Calculated properties

formula	symmetry	system	functional	remark	net spin magnetisation per cell [Bohr magnetons]	highest spin magnetic moment among all atomic sites [Bohr magnetons]
GeSi5	Cc	neutral Si vacancy (site 2 of 5), 72-atom cell	DFT-PBEsol	doubtful	0.500	0.087